Simulation summary

orthorhombic Ga4PdPtSc2 (Amm2, No. 38), (010) surface plane, 4.2 Å slab / r2SCAN / work function: 4.29 eV
tetragonal CuSr2Ge2O7 (P-42_1m, No. 113) / SOGGA / net magnetic moment: 0.08 μB/atom
monoclinic Ag6Ca5Sr (P2/m, No. 10), neutral vacant calcium site (site 2 of 3), 24 atoms per supercell, pure elements as reference / MACE-MPA-0 (machine-learned potential) / formation energy: 1.10 eV
InZrSc2, (100) film, thickness ≈ 13 Å, indexed as {110} in the underlying tetragonal cell, Li substituted for the outermost Sc / PBEsol / density of states within about 0.2 eV of the Fermi level: 1.423 states/eV per atom
hexagonal Au3V (P6_3/mmc, No. 194), (0001) surface plane, 9.2 Å slab / r2SCAN (remark: not the ground state) / work function: 4.70 eV
ScVO3 (R-3), (10-11) surface, 8.5 Å film / LDA / work function: 3.27 eV
monoclinic ZnY6Se5 (C2/m, No. 12), (010) surface plane, 12.1 Å slab / r2SCAN / surface energy: 0.92 J/m2
trigonal Al3Ru6NbTi2 (P-3m1, No. 164), neutral niobium-on-ruthenium antisite defect (next to 4 Al, 3 Nb and 1 Ti), 36 atoms per supercell, pure elements as reference / PBEsol / formation energy: 1.66 eV
monoclinic RbHS (P2_1/m, No. 11) / GW (G0W0@r2SCAN) / calculated band gap: 5.52 eV
CuIn4 (P4/nbm) / HSE06 / density of states within about 0.2 eV of the Fermi level: 0.354 states/eV per atom
Hf3Ta4NbC8 (P2/m), neutral Ta vacancy (site 1 of 3), 32-atom cell, from the pure elements / r2SCAN+SOC (remark: doubtful: it includes the strain energy of another functional's geometry) / formation energy: 5.69 eV
orthorhombic Rb2Li4SbBi (Pmm2, No. 25) / BEEF-vdW / calculated widest gap near the Fermi level: 0.656 eV / calculated gap between filled and empty levels: 0.656 eV